First-principles data

isolated system of one neutral scandium atom and one neutral nickel atom, lowest electronic state found, relative to the separate atoms by scalar-relativistic CCSD(T) (remark: not checked against measurements) → interaction energy at a separation of 1.2 Å 20.12 eV, interaction energy at a separation of 1.3 Å 10.68 eV, interaction energy at a separation of 1.4 Å 5.041 eV, interaction energy at a separation of 1.5 Å 1.756 eV, interaction energy at a separation of 1.6 Å -0.139 eV, interaction energy at a separation of 1.8 Å -1.810 eV
isolated system of one neutral nickel atom and one neutral mercury atom, lowest electronic state found, relative to the separate atoms by scalar-relativistic MP2 (remark: not checked against measurements) → interaction energy at a separation of 1.4 Å 30.00 eV, interaction energy at a separation of 1.5 Å 18.87 eV, interaction energy at a separation of 1.6 Å 11.97 eV, interaction energy at a separation of 2 Å 1.326 eV, interaction energy at a separation of 2.4 Å -0.349 eV
isolated system of one neutral hydrogen atom and one neutral phosphorus atom, lowest electronic state found, relative to the separate atoms by scalar-relativistic ωB97M-V (remark: not checked against measurements) → interaction energy at a separation of 0.25 Å 252.2 eV, interaction energy at a separation of 0.3 Å 178.3 eV, interaction energy at a separation of 0.35 Å 132.1 eV, interaction energy at a separation of 0.4 Å 100.5 eV, interaction energy at a separation of 0.45 Å 77.35 eV, interaction energy at a separation of 0.5 Å 59.60 eV
isolated system of one neutral helium atom and one neutral sodium atom, lowest electronic state found, relative to the separate atoms by scalar-relativistic Hartree-Fock (remark: not checked against measurements) → interaction energy at a separation of 0.05 Å 4641.8 eV, interaction energy at a separation of 0.07 Å 2992.6 eV, interaction energy at a separation of 0.1 Å 1815.7 eV, interaction energy at a separation of 0.125 Å 1291.8 eV, interaction energy at a separation of 0.15 Å 956.4 eV, interaction energy at a separation of 0.2 Å 565.7 eV
isolated system of one neutral krypton atom and one neutral thallium atom, lowest electronic state found, relative to the separate atoms by scalar-relativistic LDA (remark: not checked against measurements) → interaction energy at a separation of 0.35 Å 9933.0 eV, interaction energy at a separation of 0.4 Å 6860.4 eV, interaction energy at a separation of 0.45 Å 4832.7 eV, interaction energy at a separation of 0.5 Å 3440.4 eV, interaction energy at a separation of 0.6 Å 1859.3 eV, interaction energy at a separation of 0.7 Å 1087.7 eV
isolated system of one neutral silicon atom and one neutral hafnium atom, lowest electronic state found, relative to the separate atoms by scalar-relativistic CCSD(T) (remark: not checked against measurements; lacks spin-orbit coupling, which matters here; less sure, as one determinant describes the pair poorly) → interaction energy at a separation of 1.6 Å 7.410 eV, interaction energy at a separation of 2 Å -1.413 eV, interaction energy at a separation of 2.2 Å -2.629 eV
isolated system of one neutral boron atom and one neutral iron atom, lowest electronic state found, relative to the separate atoms by scalar-relativistic MP2 (remark: not checked against measurements) → interaction energy at a separation of 0.35 Å 755.8 eV, interaction energy at a separation of 0.4 Å 538.8 eV, interaction energy at a separation of 0.45 Å 394.6 eV, interaction energy at a separation of 0.5 Å 291.7 eV, interaction energy at a separation of 0.6 Å 158.1 eV, interaction energy at a separation of 0.7 Å 85.73 eV
an isolated pair of neutral La and Pt atoms, lowest electronic state found, relative to the separate atoms by scalar-relativistic PBE0 (remark: not checked against measurements; lacks spin-orbit coupling, which matters here) → interaction energy at a separation of 1.2 Å 124.1 eV, interaction energy at a separation of 1.3 Å 75.78 eV, interaction energy at a separation of 1.4 Å 45.47 eV, interaction energy at a separation of 1.5 Å 26.23 eV, interaction energy at a separation of 1.6 Å 13.86 eV, interaction energy at a separation of 1.8 Å 0.954 eV
isolated system of one neutral calcium atom and one neutral thallium atom, lowest electronic state found, relative to the separate atoms by scalar-relativistic CCSD(T) (remark: not checked against measurements) → interaction energy at a separation of 0.4 Å 4297.1 eV, interaction energy at a separation of 0.45 Å 3044.8 eV, interaction energy at a separation of 0.5 Å 2221.2 eV, interaction energy at a separation of 0.6 Å 1262.3 eV, interaction energy at a separation of 0.7 Å 739.6 eV, interaction energy at a separation of 0.8 Å 446.9 eV
isolated system of one neutral lithium atom and one neutral manganese atom, lowest electronic state found, relative to the separate atoms by scalar-relativistic CCSD(T) (remark: not checked against measurements; less sure, as one determinant describes the pair poorly) → interaction energy at a separation of 1.3 Å 6.424 eV, interaction energy at a separation of 1.4 Å 4.899 eV, interaction energy at a separation of 1.5 Å 3.797 eV, interaction energy at a separation of 1.6 Å 2.960 eV
isolated system of one neutral arsenic atom and one neutral thallium atom, lowest electronic state found, relative to the separate atoms by scalar-relativistic MP2 (remark: not checked against measurements; lacks spin-orbit coupling, which matters here) → interaction energy at a separation of 1.8 Å 4.609 eV, interaction energy at a separation of 2 Å 0.950 eV, interaction energy at a separation of 2.2 Å -0.410 eV, interaction energy at a separation of 2.4 Å -1.083 eV
an isolated pair of neutral Sn and W atoms, lowest electronic state found, relative to the separate atoms by scalar-relativistic r²SCAN (remark: not checked against measurements; lacks spin-orbit coupling, which matters here) → interaction energy at a separation of 1.1 Å 183.1 eV, interaction energy at a separation of 1.2 Å 120.5 eV, interaction energy at a separation of 1.3 Å 79.35 eV, interaction energy at a separation of 1.4 Å 52.52 eV, interaction energy at a separation of 1.5 Å 34.31 eV, interaction energy at a separation of 1.6 Å 22.14 eV
isolated system of one neutral boron atom and one neutral copper atom, lowest electronic state found, relative to the separate atoms by scalar-relativistic ωB97M-V (remark: not checked against measurements) → interaction energy at a separation of 0.35 Å 817.5 eV, interaction energy at a separation of 0.4 Å 587.5 eV, interaction energy at a separation of 0.45 Å 429.9 eV, interaction energy at a separation of 0.5 Å 315.7 eV, interaction energy at a separation of 0.6 Å 170.1 eV, interaction energy at a separation of 0.7 Å 93.14 eV
isolated system of one neutral lithium atom and one neutral silver atom, lowest electronic state found, relative to the separate atoms by scalar-relativistic MP2 (remark: not checked against measurements) → interaction energy at a separation of 0.1 Å 9486.3 eV, interaction energy at a separation of 0.125 Å 6532.9 eV, interaction energy at a separation of 0.15 Å 4738.6 eV, interaction energy at a separation of 0.2 Å 2798.8 eV, interaction energy at a separation of 0.25 Å 1813.3 eV, interaction energy at a separation of 0.3 Å 1215.8 eV
isolated system of one neutral nickel atom and one neutral rhenium atom, lowest electronic state found, relative to the separate atoms by scalar-relativistic r²SCAN (remark: not checked against measurements) → interaction energy at a separation of 0.35 Å 7471.0 eV, interaction energy at a separation of 0.4 Å 5033.0 eV, interaction energy at a separation of 0.45 Å 3510.8 eV, interaction energy at a separation of 0.5 Å 2516.0 eV, interaction energy at a separation of 0.6 Å 1342.8 eV, interaction energy at a separation of 0.7 Å 724.6 eV
isolated system of one neutral helium atom and one neutral cobalt atom, lowest electronic state found, relative to the separate atoms by scalar-relativistic ωB97M-V (remark: not checked against measurements) → interaction energy at a separation of 2 Å 0.627 eV, interaction energy at a separation of 2.2 Å 0.413 eV, interaction energy at a separation of 2.4 Å 0.258 eV, interaction energy at a separation of 2.6 Å 0.154 eV, interaction energy at a separation of 2.8 Å 0.089 eV